We ran r2SCAN on Heᵢ in monoclinic Pt₃Si (remark: with the framework broken) and found that its binding energy of one added He atom is -3.70 eV. When Heᵢ in vanadium monosulfide in P6₃/mmc, No. 194 is calculated with r2SCAN, the binding energy of one added He atom is -2.39 eV, the volume that one added He atom takes up is 9.2 Å³ and the change of the cell's net moment with one He atom added is 0.00 μB. When interstitial He in Hf3Ge in P42/n is calculated with r2SCAN, the binding energy of one added He atom is -2.18 eV, the volume that one added He atom takes up is 5.7 Å³ and the change of the cell's net moment with one He atom added is 0.00 μB. We ran r2SCAN on Heᵢ in hafnium arsenide (Hf₃As₂) in Pnma, No. 62 (remark: in a cell of 40 atoms) and found that its binding energy of one added He atom is -2.39 eV and its volume that one added He atom takes up is 4.6 Å³.